DFT results

[PBE0-D3(BJ)//ωB97X-D3(BJ)] the gas-phase dissociative ionization e⁻ + GeFBr2 → GeBr2⁺ + F + 2 e⁻ (remark: not checked against measurements): thermochemical threshold E_th(0 K) = 12.77 eV
[r2SCAN-D4//ωB97X-D3(BJ)] electron-impact fragmentation of TiCl₂I gas into the cation TiClI⁺ and the atomic anion Cl⁻ (remark: not checked against measurements): thermochemical threshold E_th(0 K) = 8.83 eV
[ωB97M-V//ωB97X-D3(BJ)] the gas-phase ion-pair formation e⁻ + ZrHCl → ZrH⁺ + Cl⁻ + e⁻ (remark: not checked against measurements): thermochemical threshold E_th(0 K) = 8.10 eV
[ωB97M-V//ωB97X-D3(BJ)] gas-phase dissociative ionization e⁻ + GeMe3(OiPr) → GeMe3 + OiPr⁺ (rearranged) + 2 e⁻ (remark: not checked against measurements): thermochemical threshold E_th(0 K) = 9.61 eV
[PBE0-D3(BJ)//ωB97X-D3(BJ)] the gas-phase dissociative electron attachment e⁻ + GaMe(OAc) → GaMe + OAc⁻ (remark: not checked against measurements): thermochemical threshold E_th(0 K) = -0.01 eV
[CCSD(T)//ωB97X-D3(BJ)] gas-phase dissociative electron attachment e⁻ + PCl2(OEt) → PCl(OEt) + Cl⁻ (remark: not checked against measurements): thermochemical threshold E_th(0 K) = 0.03 eV
[CCSD(T)//ωB97X-D3(BJ)] gas-phase ion-pair formation e⁻ + Si(NMe2)2 → Si(NMe2)⁺ + NMe2⁻ + e⁻ (remark: not checked against measurements): thermochemical threshold E_th(0 K) = 9.48 eV
[PBE0-D3(BJ)//ωB97X-D3(BJ)] gas-phase dissociative ionization e⁻ + AlMe(SH) → AlMe⁺ + SH + 2 e⁻ (remark: not checked against measurements): thermochemical threshold E_th(0 K) = 10.35 eV
[B2GP-PLYP-D3(BJ)//ωB97X-D3(BJ)] gas-phase MnCl(CO)₄⁺ production via e⁻ + MnCl(CO)₅ → MnCl(CO)₄⁺ + CO + 2e⁻ (remark: not checked against measurements): thermochemical threshold E_th(0 K) = 9.78 eV
[r2SCAN-D4//ωB97X-D3(BJ)] gas-phase dissociative electron attachment e⁻ + PtCp(OH) → PtCp⁻ + OH (remark: not checked against measurements): thermochemical threshold E_th(0 K) = 2.38 eV
[PBE0-D3(BJ)//ωB97X-D3(BJ)] the gas-phase ion-pair formation e⁻ + RhCp(cod) → Rh(cod)⁺ + Cp⁻ + e⁻, cod: 1,5-cyclooctadiene (remark: not checked against measurements): thermochemical threshold E_th(0 K) = 8.05 eV
[r2SCAN-D4//ωB97X-D3(BJ)] gas-phase OH⁺ formation via e⁻ + GaCl(OH) → GaCl + OH⁺ + 2e⁻ (remark: not checked against measurements): thermochemical threshold E_th(0 K) = 15.18 eV
[B2GP-PLYP-D3(BJ)//ωB97X-D3(BJ)] TaOF + F⁻ channel of DEA to gaseous TaOF₂ (remark: not checked against measurements): thermochemical threshold E_th(0 K) = 3.38 eV
[r2SCAN-D4//ωB97X-D3(BJ)] RuI(CO)₃⁺ formation from gas-phase RuI₂(CO)₃ (e⁻ + RuI₂(CO)₃ → RuI(CO)₃⁺ + I + 2e⁻) (remark: not checked against measurements): thermochemical threshold E_th(0 K) = 9.81 eV
[r2SCAN-D4//ωB97X-D3(BJ)] gas-phase dissociative ionization e⁻ + BCl(OtBu) → BCl⁺ + OtBu + 2 e⁻ (remark: not checked against measurements): thermochemical threshold E_th(0 K) = 13.98 eV
[B2GP-PLYP-D3(BJ)//ωB97X-D3(BJ)] gas-phase dissociative electron attachment e⁻ + HfCl(NMe2)2 → HfCl(NMe2) + NMe2⁻ (remark: not checked against measurements; the spin-orbit correction may lower a closed shell slightly too much): thermochemical threshold E_th(0 K) = 3.47 eV
[B2GP-PLYP-D3(BJ)//ωB97X-D3(BJ)] BCl₂ + O⁻ channel of DEA to gaseous BOCl₂ (remark: not checked against measurements): thermochemical threshold E_th(0 K) = 4.32 eV
[CCSD(T)//ωB97X-D3(BJ)] gas-phase dissociative electron attachment e⁻ + MoO2Cl(OMe) → MoOCl(OMe) + O⁻ (remark: not checked against measurements; some of this molecule's thresholds have a large triples correction): thermochemical threshold E_th(0 K) = 5.04 eV
[CCSD(T)//ωB97X-D3(BJ)] gas-phase dissociative ionization e⁻ + SnH2(OMe) → SnH(OMe) + H⁺ + 2 e⁻ (remark: not checked against measurements): thermochemical threshold E_th(0 K) = 15.05 eV
[B2GP-PLYP-D3(BJ)//ωB97X-D3(BJ)] the gas-phase dissociative ionization e⁻ + W(OH) → W + OH⁺ + 2 e⁻ (remark: not checked against measurements; includes a large, rough spin-orbit shift; a ground state's spin is unsure): thermochemical threshold E_th(0 K) = 17.57 eV
[PBE0-D3(BJ)//ωB97X-D3(BJ)] gas-phase dissociative ionization e⁻ + Zr(NH2)(NMe2) → Zr(NMe2)⁺ (rearranged) + NH2 + 2 e⁻ (remark: not checked against measurements; a ground state's spin is unsure): thermochemical threshold E_th(0 K) = 9.83 eV
[PBE0-D3(BJ)//ωB97X-D3(BJ)] gas-phase dissociative ionization e⁻ + Ta(NtBu)(NH2)3 → Ta(NH2)3⁺ + NtBu + 2 e⁻ (remark: not checked against measurements): thermochemical threshold E_th(0 K) = 11.54 eV
[r2SCAN-D4//ωB97X-D3(BJ)] gas-phase dissociative ionization e⁻ + IrCp(OH2) → IrCp + H2O⁺ + 2 e⁻ (remark: not checked against measurements; a ground state's spin is unsure): thermochemical threshold E_th(0 K) = 13.29 eV
[B2GP-PLYP-D3(BJ)//ωB97X-D3(BJ)] gas-phase dissociative ionization e⁻ + Co(EtCp)H → Co(EtCp) + H⁺ + 2 e⁻ (remark: not checked against measurements): thermochemical threshold E_th(0 K) = 16.23 eV